Computed values

* Cl₄F₂MoNa₂ (space group C2/m): DFT-HSE06 theoretical energy band gap 1.43 eV
* La-Sc-Ag-Ga compound LaScAgGa, film, in (110) orientation,, t ≈ 13 Å, outermost Ga atoms replaced with In: DFT-r2SCAN theoretical energy band gap 0.00 eV
* Zr-Co-Cu compound Zr₂Co₂Cu (space group P4/mbm), (1 0 1)-oriented surface, 12.2 Å thin film: vdW-DF2 theoretical energy band gap 0.00 eV
* ordered Hg₀.₅Zn₀.₅S (space group Pna2₁), (0 1 0)-oriented surface, 7.9 Å thin film: HISS theoretical energy band gap 3.03 eV
* cesium calcium hydride (Cs₂CaH₄) (space group I4/mmm): DFT-HSE06 theoretical energy band gap 4.09 eV
* ordered Rb₀.₅K₀.₅N₃ (space group I422): HSEsol theoretical energy band gap 5.51 eV
* InAl2PSb2 (space group P3m1), (11-20) surface, 8.5 Å film: DFT (LDA) theoretical energy band gap 0.84 eV
* Nb-V-Ga compound NbV₂Ga₂, film, in (001) orientation,, t_film ≈ 10 Å, surface ∥ parent {110}_tet, Ti replacing the outermost V: HSE12s theoretical energy band gap 0.00 eV
* lanthanum(III) oxide (La₂O₃) (space group R3̄c), (0001)-oriented surface, 10.3 Å thin film: MGGAC theoretical energy band gap 2.64 eV; vs experiment: bulk La2O3 (P-3m1): band gap 5.5 eV
* neptunium palladium germanide (NpPd₂Ge₂) (space group I4/mmm): DFT-HSE06 theoretical energy band gap 0.00 eV
* ordered TiTa₀.₅Nb₁.₅ (space group P1̄): r2SCAN-L theoretical energy band gap 0.00 eV
* ZrAgAl (space group P63/mmc), (11-20) surface, 9.1 Å film: MS0 theoretical energy band gap 0.00 eV